Relaxed structures from a DFT study of these cases:
- HfCl4 adsorbed on a full inhibitor layer of pyridine (bound by pyridine → C5H4N* + ½ H2; 5.2 per nm²) on bare cubic TaN(100), distorted
- the reaction HfCl4 → HfCl3* + Cl* at a full inhibitor layer of pyridine (bound by pyridine → C5H4N* + ½ H2; 5.2 per nm²) on bare cubic TaN(100), distorted
- the reaction [C5H4N]* + HfCl4 → Cl* + [C5H4N]HfCl3* at a full inhibitor layer of pyridine (bound by pyridine → C5H4N* + ½ H2; 5.2 per nm²) on bare cubic TaN(100), distorted
- HfCl4 adsorbed on a full inhibitor layer of pyridine (bound by pyridine → C5H4N* + ½ H2; 5.2 per nm²), less one molecule per cell, on bare cubic TaN(100), distorted

They can include metastable forms and reference structures, such as a clean host or a free molecule. Learned potentials proposed many of the starting structures, and made any amorphous part.

A slab (C40Cl4H32HfN56Ta48), relaxed in r2SCAN+rVV10 with the first 32 atoms held:
181
Lattice="12.4087 0 0 0 12.4087 0 0 0 27.5" pbc="T T F"
N 0 0 6
N 3.102 0 6
N 6.204 0 6
N 9.306 0 6
Ta 1.551 1.551 6
Ta 4.653 1.551 6
Ta 7.755 1.551 6
Ta 10.858 1.551 6
N 0 3.102 6
N 3.102 3.102 6
N 6.204 3.102 6
N 9.306 3.102 6
Ta 1.551 4.653 6
Ta 4.653 4.653 6
Ta 7.755 4.653 6
Ta 10.858 4.653 6
N 0 6.204 6
N 3.102 6.204 6
N 6.204 6.204 6
N 9.306 6.204 6
Ta 1.551 7.755 6
Ta 4.653 7.755 6
Ta 7.755 7.755 6
Ta 10.858 7.755 6
N 0 9.306 6
N 3.102 9.306 6
N 6.204 9.306 6
N 9.306 9.306 6
Ta 1.551 10.858 6
Ta 4.653 10.858 6
Ta 7.755 10.858 6
Ta 10.858 10.858 6
N 4.64 1.361 8.104
N 10.883 1.372 8.083
N 1.549 1.734 8.055
N 7.73 1.706 8.089
Ta 9.487 3.088 8.097
N 1.56 4.469 8.097
N 7.738 4.477 8.082
N 4.652 4.833 8.05
N 10.869 4.819 8.103
Ta 9.104 6.206 8.095
N 4.642 7.569 8.081
N 10.875 7.58 8.08
N 1.543 7.935 8.056
N 7.733 7.925 8.099
Ta 9.495 9.308 8.101
N 1.559 10.669 8.091
N 7.727 10.684 8.079
N 4.658 11.038 8.067
N 10.892 11.021 8.083
Ta 9.123 12.399 8.102
Ta 2.927 0.003 8.163
Ta 3.276 3.101 8.165
Ta 2.93 6.212 8.158
Ta 3.275 9.304 8.158
Ta 6.036 3.09 8.254
Ta 12.286 3.099 8.296
Ta 0.167 6.196 8.277
Ta 6.326 6.201 8.271
Ta 6.036 9.288 8.265
Ta 12.286 9.3 8.295
Ta 0.173 12.398 8.264
Ta 6.324 12.406 8.314
N 9.344 0.01 10.216
N 9.284 3.112 10.211
N 9.343 6.209 10.199
N 9.274 9.309 10.214
Ta 10.915 1.61 10.272
N 3.051 3.042 10.323
Ta 10.826 4.629 10.308
Ta 1.434 4.711 10.35
Ta 7.705 4.698 10.316
N 3.169 6.15 10.313
Ta 10.9 7.805 10.271
N 3.039 9.252 10.309
Ta 4.635 10.739 10.331
Ta 10.801 10.842 10.349
Ta 1.42 10.905 10.34
Ta 7.708 10.904 10.271
N 3.17 12.351 10.316
Ta 1.574 1.421 10.389
Ta 7.826 1.524 10.366
Ta 4.802 1.614 10.361
Ta 4.651 4.543 10.377
Ta 1.568 7.63 10.395
Ta 7.808 7.731 10.371
Ta 4.784 7.804 10.399
N 12.284 0.01 10.471
N 6.338 3.109 10.458
N 12.287 6.216 10.494
N 6.328 9.32 10.474
N 0.046 3.097 10.626
N 6.173 6.203 10.616
N 0.025 9.302 10.623
N 6.181 12.404 10.641
N 10.189 1.593 12.324
N 10.174 7.801 12.321
N 8.447 10.889 12.323
C 1.68 0.58 12.45
C 8.812 1.533 12.42
N 4.792 2.369 12.448
C 4.588 3.74 12.442
C 8.53 4.695 12.355
N 9.912 4.667 12.375
N 1.51 5.427 12.432
C 8.797 7.762 12.416
N 4.521 9.984 12.422
C 9.826 10.861 12.411
N 1.454 11.619 12.416
C 1.691 6.801 12.466
C 4.748 8.617 12.46
H 12.043 1.647 13.211
H 12.026 7.844 13.21
H 6.6 10.901 13.218
C 10.98 1.602 13.406
H 1.217 3.655 13.425
C 10.963 7.819 13.404
H 1.041 9.87 13.405
C 7.663 10.885 13.406
H 3.984 11.693 13.436
H 5.215 0.662 13.511
H 6.763 4.697 13.538
H 11.627 4.678 13.511
C 1.298 10.913 13.542
C 4.965 1.711 13.6
C 1.41 4.712 13.56
C 7.844 4.683 13.564
C 10.549 4.669 13.554
C 4.295 10.664 13.556
C 1.938 1.132 13.708
C 8.296 1.515 13.715
C 4.392 4.355 13.68
H 4.135 5.406 13.692
C 1.909 7.366 13.727
C 8.275 7.765 13.709
C 4.931 8.037 13.715
C 10.351 10.873 13.702
H 7.224 1.502 13.844
H 2.241 2.168 13.771
H 5.174 6.983 13.759
H 7.203 7.749 13.829
H 2.161 8.416 13.789
H 11.424 10.887 13.828
C 10.483 1.552 14.688
C 10.462 7.803 14.685
C 8.169 10.863 14.687
C 9.104 1.52 14.84
C 4.857 2.316 14.84
C 8.51 4.657 14.778
C 9.897 4.661 14.769
C 1.512 5.272 14.819
C 9.082 7.779 14.835
C 4.44 10.102 14.812
C 9.547 10.868 14.831
C 1.444 11.466 14.801
C 1.826 0.392 14.879
C 4.514 3.663 14.878
C 1.81 6.629 14.9
C 4.82 8.766 14.892
H 11.162 1.556 15.533
H 11.139 7.811 15.531
H 7.494 10.852 15.535
H 5.012 1.732 15.739
H 1.401 4.649 15.696
H 7.957 4.644 15.713
H 10.481 4.654 15.681
H 4.254 10.705 15.692
H 1.302 10.851 15.681
H 2.047 0.86 15.831
H 8.658 1.494 15.829
H 4.36 4.17 15.825
H 8.633 7.771 15.823
H 10 10.867 15.816
H 1.961 7.108 15.862
H 4.988 8.293 15.854
Cl 0.618 2.821 17.746
Cl 11.713 11.698 17.97
Cl 3.006 12.339 18.406
Hf 0.879 0.769 18.797
Cl 0.572 1.034 21.069

A slab (C40Cl4H32HfN56Ta48), relaxed in r2SCAN+rVV10 with the first 32 atoms held:
181
Lattice="12.4087 0 0 0 12.4087 0 0 0 27.5" pbc="T T F"
N 0 0 6
N 3.102 0 6
N 6.204 0 6
N 9.306 0 6
Ta 1.551 1.551 6
Ta 4.653 1.551 6
Ta 7.755 1.551 6
Ta 10.858 1.551 6
N 0 3.102 6
N 3.102 3.102 6
N 6.204 3.102 6
N 9.306 3.102 6
Ta 1.551 4.653 6
Ta 4.653 4.653 6
Ta 7.755 4.653 6
Ta 10.858 4.653 6
N 0 6.204 6
N 3.102 6.204 6
N 6.204 6.204 6
N 9.306 6.204 6
Ta 1.551 7.755 6
Ta 4.653 7.755 6
Ta 7.755 7.755 6
Ta 10.858 7.755 6
N 0 9.306 6
N 3.102 9.306 6
N 6.204 9.306 6
N 9.306 9.306 6
Ta 1.551 10.858 6
Ta 4.653 10.858 6
Ta 7.755 10.858 6
Ta 10.858 10.858 6
N 4.657 4.832 8.048
N 4.643 1.368 8.108
N 10.883 1.367 8.075
N 1.551 1.729 8.057
N 7.736 1.714 8.098
Ta 9.495 3.086 8.097
N 1.561 4.475 8.097
N 7.738 4.472 8.076
N 10.87 4.822 8.111
Ta 9.101 6.201 8.096
N 4.646 7.577 8.083
N 10.88 7.571 8.071
N 1.545 7.931 8.056
N 7.738 7.928 8.109
Ta 9.504 9.297 8.101
N 1.559 10.676 8.092
N 7.734 10.676 8.075
N 4.662 11.035 8.066
N 10.886 11.024 8.093
Ta 9.117 12.397 8.099
Ta 2.936 0.006 8.16
Ta 3.273 3.105 8.163
Ta 2.939 6.215 8.157
Ta 3.271 9.307 8.157
Ta 6.332 -0.001 8.298
Ta 6.04 3.093 8.267
Ta 12.288 3.098 8.287
Ta 0.168 6.197 8.288
Ta 6.332 6.203 8.262
Ta 6.042 9.289 8.277
Ta 12.285 9.3 8.283
Ta 0.171 12.4 8.278
N 9.342 0.022 10.211
N 9.293 3.127 10.21
N 9.344 6.222 10.199
N 9.283 9.326 10.212
Ta 10.905 1.621 10.262
N 3.052 3.034 10.322
Ta 1.438 4.706 10.349
Ta 7.722 4.705 10.313
Ta 10.846 4.651 10.311
N 3.179 6.145 10.313
Ta 10.892 7.817 10.262
N 3.039 9.245 10.31
Ta 4.636 10.724 10.334
Ta 1.422 10.904 10.339
Ta 7.721 10.912 10.267
N 3.178 12.347 10.318
Ta 1.577 1.402 10.402
Ta 7.816 1.543 10.366
Ta 4.81 1.614 10.365
Ta 4.655 4.53 10.38
Ta 1.576 7.611 10.402
Ta 4.794 7.803 10.402
Ta 7.804 7.75 10.375
Ta 10.82 10.863 10.351
N 12.285 0.019 10.49
N 6.345 3.119 10.474
N 12.292 6.226 10.507
N 6.334 9.33 10.488
N 0.05 3.092 10.615
N 6.182 6.201 10.603
N 0.032 9.298 10.608
N 6.186 12.403 10.628
N 10.188 1.615 12.313
N 10.18 7.825 12.316
N 8.457 10.911 12.321
C 8.811 1.56 12.417
C 4.589 3.733 12.446
C 8.541 4.715 12.354
N 9.923 4.695 12.374
N 1.521 5.405 12.432
C 8.804 7.791 12.418
N 4.522 9.974 12.427
C 9.836 10.893 12.411
N 1.462 11.595 12.419
C 1.685 0.555 12.472
N 4.791 2.362 12.454
C 1.7 6.779 12.474
C 4.752 8.608 12.464
H 12.047 1.682 13.187
H 12.037 7.878 13.195
H 6.608 10.925 13.213
C 10.985 1.645 13.389
H 1.227 3.625 13.405
C 10.974 7.861 13.395
H 1.044 9.828 13.369
C 7.672 10.921 13.403
H 3.984 11.682 13.445
H 5.211 0.656 13.52
H 6.774 4.725 13.539
H 11.639 4.754 13.507
C 1.296 10.868 13.529
C 4.961 1.705 13.608
C 1.417 4.68 13.552
C 7.856 4.721 13.564
C 10.561 4.731 13.552
C 4.298 10.653 13.562
C 1.918 1.088 13.745
C 8.301 1.568 13.715
C 4.396 4.351 13.683
H 4.14 5.402 13.693
C 1.912 7.335 13.741
C 8.288 7.816 13.713
C 4.939 8.026 13.718
C 10.359 10.934 13.702
H 2.212 2.125 13.833
H 5.186 6.973 13.76
H 7.216 7.806 13.839
H 2.163 8.384 13.814
H 11.431 10.96 13.829
H 7.23 1.563 13.851
C 10.493 1.625 14.673
C 10.479 7.872 14.678
C 8.176 10.929 14.685
C 9.116 1.599 14.836
C 4.855 2.312 14.846
C 8.523 4.723 14.778
C 9.91 4.743 14.767
C 1.509 5.231 14.816
C 9.1 7.852 14.834
C 4.448 10.09 14.816
C 9.554 10.948 14.83
C 1.409 11.404 14.798
C 1.778 0.333 14.905
C 4.518 3.661 14.882
C 1.804 6.589 14.907
C 4.829 8.754 14.896
H 11.18 1.643 15.51
H 11.16 7.895 15.52
H 7.5 10.93 15.531
H 5.01 1.731 15.746
H 1.39 4.604 15.689
H 7.974 4.722 15.714
H 10.494 4.765 15.679
H 4.265 10.692 15.697
H 1.244 10.78 15.667
H 8.677 1.602 15.829
H 4.366 4.17 15.829
H 8.656 7.865 15.825
H 10.006 10.975 15.817
H 1.945 0.787 15.876
H 1.946 7.06 15.875
H 5.001 8.281 15.857
Cl 1.475 2.863 17.896
Cl 11.832 12.109 17.933
Cl 10.108 3.064 18.206
Hf 11.992 1.849 18.782
Cl 12.18 1.755 21.08

A slab (C40H32N56Ta48), relaxed in r2SCAN+rVV10 with the first 32 atoms held:
176
Lattice="12.4087 0 0 0 12.4087 0 0 0 22.5" pbc="T T F"
N 0 0 6
N 3.102 0 6
N 6.204 0 6
N 9.306 0 6
Ta 1.551 1.551 6
Ta 4.653 1.551 6
Ta 7.755 1.551 6
Ta 10.858 1.551 6
N 0 3.102 6
N 3.102 3.102 6
N 6.204 3.102 6
N 9.306 3.102 6
Ta 1.551 4.653 6
Ta 4.653 4.653 6
Ta 7.755 4.653 6
Ta 10.858 4.653 6
N 0 6.204 6
N 3.102 6.204 6
N 6.204 6.204 6
N 9.306 6.204 6
Ta 1.551 7.755 6
Ta 4.653 7.755 6
Ta 7.755 7.755 6
Ta 10.858 7.755 6
N 0 9.306 6
N 3.102 9.306 6
N 6.204 9.306 6
N 9.306 9.306 6
Ta 1.551 10.858 6
Ta 4.653 10.858 6
Ta 7.755 10.858 6
Ta 10.858 10.858 6
N 4.657 7.569 8.047
N 4.648 1.361 8.072
N 10.874 1.372 8.096
N 1.566 1.729 8.098
N 7.733 1.708 8.091
Ta 9.487 3.095 8.097
N 1.546 4.468 8.057
N 7.729 4.473 8.092
N 4.644 4.83 8.078
N 10.879 4.818 8.091
Ta 9.104 6.191 8.098
N 10.878 7.57 8.092
N 1.562 7.93 8.098
N 7.738 7.922 8.088
Ta 9.504 9.294 8.095
N 1.55 10.669 8.059
N 7.737 10.675 8.094
N 4.641 11.032 8.104
N 10.883 11.018 8.087
Ta 9.114 12.397 8.094
Ta 3.273 3.096 8.162
Ta 2.933 6.203 8.155
Ta 3.276 9.293 8.164
Ta 2.926 12.405 8.162
Ta 0.167 0.005 8.262
Ta 6.037 3.103 8.256
Ta 12.287 3.09 8.291
Ta 0.169 6.212 8.276
Ta 6.329 6.199 8.26
Ta 6.038 9.304 8.268
Ta 12.29 9.293 8.282
Ta 6.322 12.398 8.3
N 9.339 0.008 10.199
N 9.281 3.106 10.207
N 9.349 6.208 10.198
N 9.277 9.315 10.198
N 3.159 0.035 10.317
Ta 7.71 1.501 10.326
Ta 10.823 1.601 10.305
Ta 4.665 1.67 10.335
N 3.049 3.131 10.315
Ta 10.916 4.617 10.278
Ta 1.562 4.747 10.31
N 3.171 6.238 10.308
Ta 7.718 7.714 10.322
Ta 10.823 7.797 10.299
N 3.045 9.342 10.314
Ta 10.906 10.828 10.317
Ta 1.538 10.948 10.315
Ta 7.781 10.889 10.3
Ta 1.428 1.461 10.428
Ta 4.79 4.601 10.39
Ta 7.81 4.676 10.368
Ta 1.439 7.668 10.434
Ta 4.657 7.859 10.373
Ta 4.776 10.793 10.362
N 6.332 3.091 10.461
N 12.291 6.191 10.494
N 6.328 9.295 10.48
N 12.283 12.398 10.48
N 6.165 0.008 10.645
N 0.046 3.101 10.632
N 6.182 6.209 10.606
N 0.04 9.3 10.627
N 10.163 4.676 12.32
C 8.55 1.556 12.362
N 9.932 1.629 12.365
N 4.58 2.425 12.414
C 8.784 4.706 12.4
N 1.688 5.411 12.385
C 8.564 7.764 12.357
N 9.946 7.808 12.356
C 4.564 8.634 12.432
N 8.678 10.894 12.36
C 10.06 10.89 12.351
N 1.624 11.618 12.39
C 1.473 0.585 12.508
C 4.786 3.796 12.459
C 1.513 6.782 12.514
N 4.72 10.012 12.464
H 2.118 3.585 13.213
H 11.998 4.762 13.244
H 1.998 9.789 13.236
H 4.047 0.709 13.398
H 11.66 1.835 13.447
C 1.888 4.617 13.445
C 10.933 4.78 13.415
H 11.686 7.972 13.428
C 4.354 1.734 13.537
C 10.585 1.775 13.523
C 10.611 7.933 13.51
C 1.785 10.827 13.458
H 6.948 10.956 13.453
C 8.023 10.978 13.52
H 6.801 1.591 13.58
C 7.883 1.635 13.58
H 4.162 6.919 13.623
H 6.822 7.834 13.58
C 7.904 7.858 13.578
C 4.38 7.977 13.649
C 4.816 10.642 13.644
C 10.722 11.029 13.568
H 11.803 11.056 13.566
H 5.005 11.704 13.598
C 4.947 4.363 13.724
C 8.244 4.803 13.68
C 1.373 1.071 13.817
H 7.17 4.809 13.78
H 5.175 5.419 13.784
C 1.414 7.254 13.829
H 1.226 2.131 13.975
H 1.244 8.308 13.999
C 9.95 1.846 14.745
C 10.413 4.906 14.68
C 1.8 5.074 14.746
C 9.983 8.021 14.735
C 8.65 11.092 14.742
C 8.565 1.783 14.776
C 4.469 2.284 14.8
C 9.03 4.907 14.813
C 8.596 7.983 14.77
C 10.036 11.137 14.765
C 1.698 11.298 14.754
C 1.452 0.247 14.934
C 4.829 3.624 14.894
C 1.519 6.423 14.937
C 4.462 8.633 14.869
C 4.725 10 14.865
H 11.081 5 15.527
H 10.542 1.976 15.643
H 1.953 4.389 15.57
H 10.581 8.128 15.632
H 1.824 10.616 15.585
H 8.052 11.163 15.642
H 4.283 1.669 15.673
H 8.024 1.847 15.715
H 8.061 8.06 15.712
H 10.576 11.252 15.7
H 8.567 5.001 15.791
H 4.33 8.091 15.8
H 4.827 10.573 15.778
H 1.352 0.665 15.93
H 4.975 4.096 15.86
H 1.414 6.831 15.937

A slab (C40H32N56Ta48), relaxed in r2SCAN+rVV10 with the first 32 atoms held:
176
Lattice="12.4087 0 0 0 12.4087 0 0 0 22.5" pbc="T T F"
N 0 0 6
N 3.102 0 6
N 6.204 0 6
N 9.306 0 6
Ta 1.551 1.551 6
Ta 4.653 1.551 6
Ta 7.755 1.551 6
Ta 10.858 1.551 6
N 0 3.102 6
N 3.102 3.102 6
N 6.204 3.102 6
N 9.306 3.102 6
Ta 1.551 4.653 6
Ta 4.653 4.653 6
Ta 7.755 4.653 6
Ta 10.858 4.653 6
N 0 6.204 6
N 3.102 6.204 6
N 6.204 6.204 6
N 9.306 6.204 6
Ta 1.551 7.755 6
Ta 4.653 7.755 6
Ta 7.755 7.755 6
Ta 10.858 7.755 6
N 0 9.306 6
N 3.102 9.306 6
N 6.204 9.306 6
N 9.306 9.306 6
Ta 1.551 10.858 6
Ta 4.653 10.858 6
Ta 7.755 10.858 6
Ta 10.858 10.858 6
N 4.651 4.835 8.05
N 4.64 1.362 8.104
N 10.884 1.371 8.082
N 1.549 1.734 8.057
N 7.73 1.708 8.089
Ta 9.489 3.087 8.096
N 1.56 4.47 8.095
N 7.738 4.476 8.081
N 10.868 4.82 8.104
Ta 9.101 6.207 8.095
N 4.642 7.571 8.081
N 10.875 7.579 8.078
N 1.544 7.936 8.057
N 7.734 7.928 8.1
Ta 9.497 9.309 8.101
N 1.558 10.67 8.091
N 7.729 10.684 8.078
N 4.658 11.039 8.068
N 10.892 11.024 8.084
Ta 9.122 12.401 8.102
Ta 2.928 0.004 8.164
Ta 3.275 3.102 8.165
Ta 2.93 6.213 8.159
Ta 3.274 9.305 8.158
Ta 6.035 3.092 8.253
Ta 12.286 3.099 8.292
Ta 0.167 6.198 8.278
Ta 6.327 6.203 8.265
Ta 6.037 9.289 8.265
Ta 12.285 9.301 8.291
Ta 0.173 12.399 8.267
Ta 6.325 12.407 8.31
N 9.344 0.013 10.216
N 9.285 3.117 10.21
N 9.342 6.213 10.199
N 9.275 9.314 10.214
Ta 10.913 1.612 10.27
N 3.049 3.042 10.323
Ta 10.827 4.635 10.308
Ta 1.435 4.712 10.348
Ta 7.705 4.7 10.313
N 3.17 6.152 10.314
Ta 10.899 7.808 10.268
N 3.038 9.253 10.309
Ta 4.634 10.74 10.332
Ta 10.803 10.848 10.349
Ta 1.423 10.907 10.34
Ta 7.709 10.906 10.271
N 3.172 12.352 10.319
Ta 1.575 1.418 10.397
Ta 7.825 1.529 10.364
Ta 4.8 1.616 10.36
Ta 4.648 4.544 10.376
Ta 1.569 7.627 10.4
Ta 7.808 7.736 10.371
Ta 4.784 7.807 10.399
N 12.286 0.012 10.477
N 6.335 3.112 10.457
N 12.287 6.218 10.495
N 6.327 9.324 10.475
N 0.045 3.098 10.622
N 6.173 6.206 10.609
N 0.026 9.304 10.618
N 6.181 12.407 10.637
N 10.187 1.603 12.321
N 10.174 7.81 12.319
N 8.45 10.897 12.324
C 8.809 1.546 12.415
N 4.786 2.37 12.444
C 4.585 3.744 12.438
C 8.53 4.704 12.351
N 9.912 4.678 12.372
N 1.512 5.417 12.429
C 8.797 7.773 12.414
N 4.52 9.987 12.422
C 9.829 10.874 12.408
N 1.46 11.612 12.417
C 1.683 0.575 12.462
C 1.69 6.793 12.47
C 4.746 8.618 12.458
H 12.039 1.664 13.211
H 12.027 7.858 13.208
H 6.605 10.912 13.226
C 10.975 1.625 13.405
H 1.217 3.639 13.405
C 10.963 7.837 13.402
H 1.043 9.855 13.388
C 7.67 10.903 13.41
H 3.983 11.693 13.442
H 5.213 0.665 13.508
H 6.761 4.717 13.533
H 11.626 4.719 13.509
C 1.294 10.898 13.537
C 4.964 1.714 13.597
C 1.409 4.694 13.551
C 7.843 4.706 13.56
C 10.548 4.702 13.551
C 4.295 10.664 13.558
C 1.925 1.117 13.729
C 8.289 1.546 13.708
C 4.397 4.36 13.677
H 4.139 5.411 13.689
C 1.905 7.349 13.737
C 8.275 7.791 13.707
C 4.932 8.035 13.712
C 10.358 10.904 13.697
H 7.217 1.538 13.835
H 2.226 2.153 13.803
H 5.176 6.982 13.753
H 7.202 7.78 13.827
H 2.156 8.398 13.809
H 11.431 10.924 13.818
C 10.474 1.596 14.686
C 10.461 7.838 14.683
C 8.179 10.899 14.69
C 9.094 1.569 14.835
C 4.868 2.321 14.835
C 8.507 4.699 14.775
C 9.895 4.709 14.765
C 1.509 5.245 14.813
C 9.081 7.817 14.833
C 4.442 10.099 14.811
C 9.559 10.912 14.829
C 1.413 11.445 14.801
C 1.788 0.373 14.896
C 4.528 3.67 14.875
C 1.805 6.603 14.905
C 4.822 8.762 14.89
H 11.152 1.61 15.531
H 11.139 7.851 15.528
H 7.506 10.894 15.538
H 5.034 1.739 15.733
H 1.395 4.615 15.687
H 7.954 4.699 15.709
H 10.479 4.724 15.677
H 4.258 10.701 15.692
H 1.253 10.823 15.673
H 8.644 1.561 15.823
H 4.386 4.181 15.822
H 8.631 7.822 15.821
H 10.015 10.927 15.814
H 1.965 0.834 15.862
H 1.955 7.076 15.87
H 4.992 8.287 15.851

A slab (C40Cl4H32HfN56Ta48), relaxed in r2SCAN+rVV10 with the first 32 atoms held:
181
Lattice="12.4087 0 0 0 12.4087 0 0 0 27.5" pbc="T T F"
N 0 0 6
N 3.102 0 6
N 6.204 0 6
N 9.306 0 6
Ta 1.551 1.551 6
Ta 4.653 1.551 6
Ta 7.755 1.551 6
Ta 10.858 1.551 6
N 0 3.102 6
N 3.102 3.102 6
N 6.204 3.102 6
N 9.306 3.102 6
Ta 1.551 4.653 6
Ta 4.653 4.653 6
Ta 7.755 4.653 6
Ta 10.858 4.653 6
N 0 6.204 6
N 3.102 6.204 6
N 6.204 6.204 6
N 9.306 6.204 6
Ta 1.551 7.755 6
Ta 4.653 7.755 6
Ta 7.755 7.755 6
Ta 10.858 7.755 6
N 0 9.306 6
N 3.102 9.306 6
N 6.204 9.306 6
N 9.306 9.306 6
Ta 1.551 10.858 6
Ta 4.653 10.858 6
Ta 7.755 10.858 6
Ta 10.858 10.858 6
N 4.65 1.352 8.04
N 1.553 10.669 8.05
N 10.903 1.374 8.109
N 1.561 1.741 8.109
N 7.747 1.712 8.072
Ta 9.51 3.082 8.091
N 1.554 4.495 8.062
N 7.738 4.463 8.096
N 10.869 4.831 8.094
Ta 3.001 6.192 8.138
Ta 6.363 6.216 8.139
Ta 9.089 6.192 8.12
N 4.675 7.606 8.125
N 10.867 7.567 8.107
N 1.582 7.905 8.104
N 7.761 7.951 8.076
Ta 9.524 9.315 8.08
N 7.757 10.675 8.087
N 4.648 11.044 8.058
N 10.9 11.032 8.084
Ta 9.122 12.407 8.123
Ta 2.921 0.004 8.162
Ta 3.28 3.1 8.177
Ta 6.032 3.085 8.172
N 4.67 4.799 8.189
Ta 3.287 9.303 8.156
Ta 6.041 9.318 8.247
Ta 0.177 0.01 8.265
Ta 12.289 3.107 8.29
Ta 0.164 6.219 8.307
Ta 12.295 9.288 8.258
Ta 6.348 12.392 8.273
N 9.321 0.001 10.223
N 9.275 3.102 10.212
N 9.33 6.197 10.212
N 9.293 9.304 10.194
N 3.167 0.056 10.319
Ta 7.682 1.523 10.293
Ta 10.775 1.604 10.332
Ta 4.593 1.693 10.29
N 3.103 3.24 10.338
Ta 10.916 4.62 10.295
Ta 1.557 4.76 10.337
N 6.235 6.206 10.325
N 3.159 6.29 10.265
Ta 7.708 7.736 10.299
Ta 10.801 7.777 10.326
Ta 4.808 10.846 10.311
Ta 10.937 10.82 10.298
Ta 1.559 10.948 10.302
Ta 7.819 10.852 10.296
Ta 1.386 1.45 10.422
N 6.231 3.142 10.406
Ta 7.815 4.641 10.397
N 3.074 9.319 10.35
N 12.262 6.2 10.545
Ta 1.43 7.656 10.467
N 6.262 9.252 10.482
N 12.278 12.392 10.462
N 6.18 0.032 10.557
N 0.041 3.092 10.633
N 0.05 9.289 10.607
Ta 4.806 4.665 10.801
Ta 4.567 7.928 10.804
C 8.441 1.539 12.349
N 10.164 4.623 12.336
C 8.487 7.741 12.348
C 10.156 10.842 12.332
N 9.823 1.592 12.389
N 4.469 2.168 12.408
C 8.786 4.651 12.405
N 1.72 5.378 12.39
N 9.868 7.762 12.379
N 4.863 10.429 12.433
N 8.781 10.807 12.385
N 1.605 11.619 12.381
C 1.38 0.571 12.496
C 1.533 6.801 12.534
Cl 4.741 6.298 12.636
C 4.784 3.483 12.672
C 4.529 9.118 12.678
H 3.691 0.401 13.091
H 5.676 12.174 13.122
H 2.052 9.808 13.246
H 2.102 3.574 13.257
H 11.992 4.638 13.281
C 4.087 1.352 13.402
C 10.924 4.646 13.443
C 5.228 11.244 13.434
H 6.657 1.547 13.516
C 7.738 1.542 13.55
H 11.515 1.677 13.542
C 1.869 4.617 13.459
H 6.712 7.742 13.535
H 11.58 7.793 13.507
C 1.797 10.84 13.454
C 10.875 10.909 13.52
H 11.95 10.935 13.463
C 10.439 1.635 13.576
C 7.793 7.754 13.555
C 10.502 7.786 13.559
H 7.135 10.592 13.581
C 8.196 10.748 13.583
C 8.224 4.694 13.68
C 1.204 1.052 13.797
H 7.148 4.724 13.764
C 1.261 7.263 13.784
H 1.009 2.108 13.943
H 1.048 8.319 13.915
C 4.94 3.822 14.024
C 4.331 8.774 14.024
H 5.235 4.819 14.301
H 3.974 7.786 14.26
C 4.186 1.682 14.736
C 10.385 4.679 14.708
C 1.659 11.308 14.748
C 8.385 1.579 14.773
C 9.771 1.618 14.782
C 9 4.703 14.826
C 1.664 5.04 14.774
C 8.454 7.774 14.771
C 9.84 7.793 14.77
C 8.871 10.836 14.783
C 5.125 10.898 14.763
C 10.252 10.936 14.755
C 1.302 0.232 14.915
C 1.106 6.428 14.985
C 4.687 2.936 15.053
C 4.613 9.643 15.063
H 3.87 0.973 15.488
H 1.417 4.228 15.462
H 0.117 6.518 15.462
H 5.462 11.588 15.526
H 11.038 4.686 15.572
H 1.806 10.635 15.584
H 7.819 1.583 15.699
H 10.339 1.655 15.703
H 7.893 7.776 15.7
H 10.414 7.818 15.688
H 8.31 10.794 15.708
H 10.833 11.002 15.669
H 8.527 4.736 15.802
H 1.151 0.642 15.908
H 4.829 3.245 16.083
H 4.462 9.33 16.089
Cl 4.967 6.309 16.355
Hf 2.598 6.252 16.538
Cl 2.155 8.418 17.391
Cl 1.813 4.8 18.199
